Formula & Symmetry & Case & Theory & Remark & Result \\
\hline
GaAlNAs & P3m1 & -3% biaxial strain in the (0001) plane, other dimensions held & PET-MAD-S 1.6 (machine-learned potential) & - & energy relative to the unstrained cell 20.93 meV/atom; mean in-plane stress, positive in tension -7.169 GPa \\
Ba$_{2}$TiSnO$_{6}$ & P4/mmm & biaxial ε$_{∥}$ = +2.4%, (001) plane & PET-MAD-S 1.6+D3(BJ) (machine-learned potential) & - & energy relative to the unstrained cell 15.54 meV/atom; mean in-plane stress, positive in tension 7.409 GPa \\
SiGe5N8 & Pm & +1.5% biaxial strain in the (001) plane & DFT-PBEsol & - & energy relative to the unstrained cell 5.840 meV/atom; mean in-plane stress, positive in tension 5.252 GPa \\
Pd3Cd3Sb2 & Pm & +3% biaxial strain in the (010) plane & DFT-PBE & doubtful: it includes the strain energy of another functional's geometry & energy relative to the unstrained cell -2.833 meV/atom \\
ScZnAlO$_{4}$ & R3m & biaxial ε$_{∥}$ = -3.6%, (0001) plane & DFT-PBEsol & - & energy relative to the unstrained cell 30.25 meV/atom; mean in-plane stress, positive in tension -13.34 GPa \\
ordered Hf$_{0.25}$Zr$_{0.75}$N & P-6m2 & biaxial ε$_{∥}$ = -1.5%, (0001) plane & DFT-PBEsol & - & energy relative to the unstrained cell 10.47 meV/atom; mean in-plane stress, positive in tension -9.307 GPa \\
Ca$_{2}$Au$_{2}$Pb & P4/mbm & ε_[110] = +2%, uniaxial & DFT-r2SCAN & doubtful & energy relative to the unstrained cell 1.950 meV/atom \\
ordered LiTa$_{0.5}$Nb$_{0.5}$O$_{3}$ & R-3 & ε_[11-20] = +1.5%, uniaxial & MACE-MPA-0 (machine-learned potential) & - & energy relative to the unstrained cell 1.680 meV/atom; uniaxial stress, positive in tension 3.258 GPa \\